Calculated properties

| formula | space group | functional | effective hole mass 27° away from the [101] direction [m0] |
|---|---|---|---|
| monoclinic B2 Np1 O6 | No. 5 | r2SCAN+rVV10 | 29 |